Crystal; Symmetry; Functional; Remark; Semilocal E_g(surface)/E_g(bulk) [%]
orthorhombic Al2As2TeZn; Pca21; derived from a search for surface states (r2SCAN); -; 100
MgAl2As2Te; Cmc21; derived from a search for surface states (r2SCAN); -; 89
monoclinic BeCu2S2Se2Si; Pc; derived from a search for surface states (r2SCAN); -; 100
MgGa2Te4; I-4; derived from a search for surface states (r2SCAN); -; 68
ZnScAlO4; P2/m; derived from a search for surface states (r2SCAN); -; 99
orthorhombic AgS2Tm; Pnma; derived from a search for surface states (r2SCAN); "may differ on a face or cut of like energy; 4f levels left out"; 100
trigonal BaCu2SiTe4; P3121; derived from a search for surface states (r2SCAN); may differ on a face or cut of like energy; 76
trigonal Mg2O3Zn; P-3m1; derived from a search for surface states (r2SCAN); -; 86
monoclinic AsO4Y; P21/c; derived from a search for surface states (r2SCAN); -; 94
rhombohedral InS2Tl; R-3m; derived from a search for surface states (r2SCAN); -; 100
orthorhombic Al2Cu2SeTe3; P2221; derived from a search for surface states (r2SCAN); may differ on a face or cut of like energy; 81
monoclinic Al10BeGa2O24Zn5; C2; derived from a search for surface states (r2SCAN); may differ on a face or cut of like energy; 88
orthorhombic Be4N4Zr; Cmcm; derived from a search for surface states (r2SCAN); -; 99
orthorhombic AlMg6SbTe7Zn; Pmn21; derived from a search for surface states (r2SCAN+rVV10); may differ on a face or cut of like energy; 100
monoclinic AlIn2P3; Cc; derived from a search for surface states (r2SCAN); may differ on a face or cut of like energy; 85
SrCa2Pb4S7; P1; derived from a search for surface states (r2SCAN+rVV10); may differ on a face or cut of like energy; 100
orthorhombic Al3SbTe3; C2221; derived from a search for surface states (r2SCAN+rVV10); -; 78
Ga2Ge2O7; P21/c; derived from a search for surface states (r2SCAN); -; 91
beta-NaFeO2-type GeN2Zn; -; derived from a search for surface states (r2SCAN); may differ on a face or cut of like energy; 90
orthorhombic AsO5Sb; P212121; derived from a search for surface states (r2SCAN); may differ on a face or cut of like energy; 58
cubic AsNd3Se3; P213; derived from a search for surface states (r2SCAN+rVV10); "may differ on a face or cut of like energy; 4f levels left out"; 100
monoclinic IrSeSi; P21/c; derived from a search for surface states (r2SCAN); -; 72
triclinic Ca3CdMgO5; P1; derived from a search for surface states (r2SCAN); may differ on a face or cut of like energy; 84
monoclinic O4PoTe; C2/c; derived from a search for surface states (r2SCAN+rVV10); may differ on a face or cut of like energy; 99
monoclinic Be2MgTe4Zn; Pc; derived from a search for surface states (r2SCAN+rVV10); may differ on a face or cut of like energy; 100
tetragonal Ag2BaGeS4; I-42m; derived from a search for surface states (r2SCAN); may differ on a face or cut of like energy; 100
calcite-type BGaO3; -; derived from a search for surface states (r2SCAN); -; 80
cubic ORa; Fm-3m; derived from a search for surface states (r2SCAN); -; 92